Computed values

Compound & Space group & System & Theory & Remark & Result \\
\hline
zinc-blende SiGe & - & pair made of a phosphorus-on-germanium substitution and oxygen at an interstitial site, an ordered alloy, charge 0, spin 1/2, about Cs symmetry, nucleus: Si with 1 P at 2.31 Å and 3 Ge at 2.39 to 2.41 Å, 2.31 Å from the atom with the most spin & DD-PBE0 on HSE06 geometries & this charge is never the stable one; probably depends on the cell's size; sensitive to the k-mesh & spin density integrated over the atom's Voronoi cell 0.047 electrons \\
ZrHfO$_4$ & Pc, monoclinic & pair made of a tungsten-on-hafnium substitution and an yttrium-on-hafnium substitution, polar orthorhombic phase, Hf and Zr in alternate (001) planes, charge 0, spin 1/2, about C1 symmetry, nucleus: Y with 7 O at 2.15 to 2.36 Å, part of the defect, 3.8 Å from the atom with the most spin & r²SCAN on HSE06 geometries & - & spin density integrated over the atom's Voronoi cell 0.002 electrons \\
monoclinic ZrO$_2$ & - & pair made of a lanthanum-on-zirconium substitution and hydrogen at an interstitial site, charge -1, spin 1/2, about C1 symmetry, nucleus: Zr with 7 O at 2.14 to 2.23 Å and 1 H at 2.37 Å, with the most spin & DD-PBE0 on HSE06 geometries & this charge is never the stable one & spin density integrated over the atom's Voronoi cell 0.371 electrons \\
HfSiO4 & I41/amd & Si on Hf's site next to Si on Hf's site, charge -1, spin 1/2, about C1 symmetry, nucleus: Hf with 8 O at 2.06 to 2.31 Å, 3.19 Å from the atom with the most spin & r²SCAN on HSE06 geometries & this charge is never the stable one & spin density integrated over the atom's Voronoi cell 0.000 electrons \\
rutile SnO2 & P42/mnm & Mn on Sn's site, charge -1, spin 2, about C2h symmetry, nucleus: Sn with 6 O at 2.01 to 2.09 Å, 3.16 Å from the atom with the most spin, mean of 2 alike & DD-PBE0 on HSE06 geometries & - & spin density integrated over the atom's Voronoi cell 0.005 electrons \\
monoclinic HfO$_2$ & P2$_1$/c, monoclinic & pair made of an aluminum-on-hafnium substitution and a niobium-on-hafnium substitution, charge -1, spin 1/2, about C1 symmetry, nucleus: Nb with 7 O at 2.02 to 2.25 Å, part of the defect and with the most spin & r²SCAN on HSE06 geometries & - & spin density integrated over the atom's Voronoi cell 0.730 electrons \\
beta-Si$_3$N$_4$ & P6$_3$/m, hexagonal & pair made of a hafnium-on-silicon substitution and a phosphorus-on-silicon substitution, charge 0, spin 1/2, about C1 symmetry, nucleus: Si with 4 N at 1.68 to 1.76 Å, 2.93 Å from the atom with the most spin & HSE & this charge is never the stable one & spin density integrated over the atom's Voronoi cell 0.071 electrons; site-projected net spin of p character (PAW sphere) 0.007 electrons; integrated d spin density inside the atomic PAW sphere 0.013 electrons \\
alpha-quartz SiO$_2$ & - & pair made of a gallium-on-silicon substitution and a magnesium-on-silicon substitution, charge 0, spin 1/2, about C1 symmetry, nucleus: Si with 4 O at 1.60 to 1.62 Å, 3.58 Å from the atom with the most spin & r²SCAN on HSE06 geometries & - & spin density integrated over the atom's Voronoi cell 0.000 electrons \\
rutile GeO$_2$ & P4$_2$/mnm, tetragonal & rhodium-on-germanium substitution, charge 0, spin 1/2, about D2h symmetry, nucleus: Rh with 6 O at 1.93 to 1.95 Å, part of the defect and with the most spin & PBEsol on HSE06 geometries & - & spin density integrated over the atom's Voronoi cell 0.559 electrons \\
wurtzite GaN & - & pair made of a calcium-on-gallium substitution and a scandium-on-gallium substitution, charge +1, spin 1, about Cs symmetry, nucleus: Ga with 4 N at 1.93 to 1.95 Å, 4.66 Å from the atom with the most spin, mean of 2 alike & DD-PBE0 on HSE06 geometries & - & spin density integrated over the atom's Voronoi cell 0.004 electrons \\
zinc-blende GaP & F$\bar{4}$3m, cubic & tin-on-phosphorus substitution, charge 0, spin 1/2, about C1 symmetry, nucleus: Ga with 3 P at 2.33 to 2.34 Å and 1 Sn at 2.66 Å, 2.66 Å from the atom with the most spin & DD-PBE0 on HSE06 geometries & - & spin density integrated over the atom's Voronoi cell 0.173 electrons \\
cubic diamond (C) & - & pair made of an oxygen substitutional and a tin substitutional, charge -1, spin 1/2, about C1 symmetry, nucleus: Sn with 1 O at 1.84 Å and 7 C at 1.92 to 2.56 Å, part of the defect, 2.52 Å from the atom with the most spin & HSE & - & spin density integrated over the atom's Voronoi cell 0.005 electrons; s-orbital spin population in the atom's PAW sphere -0.004 electrons; site-projected net spin of p character (PAW sphere) -0.007 electrons; integrated d spin density inside the atomic PAW sphere 0.017 electrons; f-electron spin density integrated over the atomic PAW sphere 0.003 electrons \\